Calculated properties

formula & symmetry & system & method & remark & result \\
\hline
CdZn5Se6 & R3 & - & r2SCAN & - & hole effective mass (harmonic mean over directions) 0.328 mₑ \\
AlLaSeTe & Pm, No. 6 & SL with (m, n) = (1, 1) & r2SCAN & - & calculated band-gap energy 0.62 eV \\
AsAu2K & I-42d, No. 122 & - & HSE03 & - & calculated band-gap energy 1.11 eV \\
CoNiW2 & I4/mmm, No. 139 & - & r2SCAN & doubtful & mean atomic volume 13.1 Å³ per atom \\